{"formula": "CaAu5In2", "sg": "Immm", "xc": "DFT-r2SCAN", "magnitude of the In quadrupole coupling constant [MHz]": 211, "position of the highest-frequency peak in the indium NQR spectrum [MHz]": 32.2}